4H-SiC(0001), with one H on each top Si atom, recoil ejection of C from the surface, kick 25° from the outward normal at a random open azimuth to the C atom, which has 4 C-Si bonds to the surface and lies 2.10 Å below the highest atom, 0.98 nm² cell at 0 K, one trajectory after a recoil of 19.69 eV
functional: r2SCAN molecular dynamics
kinetic energy of the carbon atom's motion normal to the surface at 3.64 fs into the trajectory: 13.87 eV
kinetic energy of the carbon atom's motion normal to the surface at 7.17 fs into the trajectory: 11.56 eV
kinetic energy of the carbon atom's motion normal to the surface at 10.47 fs into the trajectory: 9.60 eV
kinetic energy of the carbon atom's motion normal to the surface at 14.91 fs into the trajectory: 6.98 eV
kinetic energy of the carbon atom's motion normal to the surface at 20.56 fs into the trajectory: 4.52 eV
kinetic energy of the carbon atom's motion normal to the surface at 26.66 fs into the trajectory: 2.81 eV